Simulation summary

[DFT-r2SCAN] monoclinic Mg2Si5O12 [P2/c]: elastic shear modulus = 50 GPa, Young's modulus E = 110 GPa
[DFT-r2SCAN] hexagonal thorium monosulfide [P63/mmc]: elastic shear modulus = 62 GPa, Young's modulus E = 156 GPa
[r2SCAN+rVV10] Cs2Cd2Te3 [C2/c]: elastic shear modulus = 10 GPa, Young's modulus E = 25 GPa
[r2SCAN+rVV10] orthorhombic potassium metavanadate [Pbcm]: elastic shear modulus = 15 GPa, Young's modulus E = 39 GPa